According to r2SCAN+D4, trigonal GeSiTe3 (space group #162) has a bulk modulus K of 28 GPa.
At the r2SCAN level, tetragonal La2Sb4Zn (space group #115) shows an E_form of -0.94 eV per atom.
At the r2SCAN level, coldwellite (Ag2Pd3S) shows a bulk modulus K of 124 GPa.
According to r2SCANh, tetragonal ordered BeSe0.5S0.5 (space group #115) has a calculated minimum direct band gap of 3.75 eV, a calculated E_g^SOC of 3.42 eV, a mass per unit volume of 3.41 g/cm3 and an energy above the lowest-energy combination of other phases of 16 meV per atom.
According to r2SCAN, monoclinic niobium dioxyfluoride (space group #9) has an E_form of -3.07 eV per atom.
According to band alignment in G0W0 (on r2SCAN's bands), the (010) facet of monoclinic HgMg2Te3 (space group #9) has an ionization energy (G0W0) of 6.74 eV and a depth of the G0W0 quasiparticle conduction band edge below the vacuum level of 4.21 eV.
According to r2SCAN, the (20-25) facet of rhombohedral B9MgN (space group #166) has a surface energy γ of 3.10 J/m².
At the r2SCAN level, orthorhombic Hf16N16Sc7Sr (space group #69) shows a cell volume per atom of 14.4 Å3/atom.
At the r2SCAN+rVV10 level, a neutral S vacancy (VS) in 1T-zirconium disulfide (S-rich limit) shows an E_f of 3.59 eV.
At the an optimally tuned hybrid level, M'-holmium tantalate (remark: 4f levels left out) shows a calculated energy gap of 6.47 eV.
According to r2SCAN, the (110) facet of orthorhombic AsC7Si4V20 (space group #35) has a surface energy γ of 2.55 J/m².
According to r2SCAN, the (001) facet of monoclinic ClCu8Ge4Mg4Te15 (space group #8) (remark: perhaps lowered by a distortion) has a surface energy γ of 0.38 J/m².